Simulation summary

At the GAM level, Zn at the Fe position in ferric fluoride [I4_1/amd] (1-in-8 replacement) (remark: doubtful: the moment doesn't fit the electron count, so bands are partly filled on this k-mesh) shows a calculated widest gap near the Fermi level of 1.362 eV and a calculated gap between filled and empty levels of 0.000 eV.
According to r2SCAN meta-GGA, the (10-10) surface of In2AlN3 [P-3m1] (10.9 Å film) has a mean distance to the nearest neighbour of 2.102 Å, a distance between the film's outermost nuclei of 10.21 Å and a shortest distance between two atoms of 1.888 Å.
According to DFT (PBEsol), an AsO5Ta(100) slab [P4/n] (film thickness 13.3 Å) has an electron affinity of 5.23 eV.
At the rev-vdW-DF2 level, a neutral Si vacancy in Ba2SiSe5 [Cm] (32-atom cell) (remark: doubtful: the cell, or its vacuum, may be too small for this result) shows a calculated widest gap near the Fermi level of 0.646 eV and a calculated gap between filled and empty levels of 0.646 eV.
At the r2SCAN meta-GGA level, Mo2N3Ta [P-31m] shows a density of states within about 0.4 eV of the Fermi level of 0.421 states/eV per atom.
According to r2SCAN meta-GGA, a PdPt5(110) slab [P4/mmm] (film thickness 5.9 Å) has a density of states within about 0.2 eV of the Fermi level of 1.720 states/eV per atom.
At the rev-vdW-DF2 level, InSb3SeTe5 [R3m] shows a density of states within about 0.4 eV of the Fermi level of 0.176 states/eV per atom.
According to r2SCAN meta-GGA, Cd4MgS2Te6Zn3 [Cm] has a mean distance from Zn to its 4 nearest neighbours of 2.631 Å and a mean distance from Mg to its 4 nearest neighbours of 2.671 Å.